Simulation summary

Compound	Symmetry	Functional	Interband ε2 (3 eV)	Interband ε2 (5 eV)
Y2AgAu	P4/mmm	DFT (r2SCAN)	5.7	5.4